First-principles data

- ZnHfN2(11-20) surface (space group R-3m), slab thickness = 13.2 Å: r2SCAN surface energy σ 1.39 J/m2